Calculated properties

Calculations on Au on Al's site in GaAl3P4 (space group P-43m) (an ordered alloy) with DFT-r2SCAN (remark: this charge state isn't settled) yield a Q_Bader(Au), q = 0 of -0.14 e. Calculations on interstitial Au in ceria (CeO2) (space group Fm-3m) with DFT-r2SCAN (remark: this charge state isn't settled) yield a Q_Bader(Au), q = 0 of 0.43 e.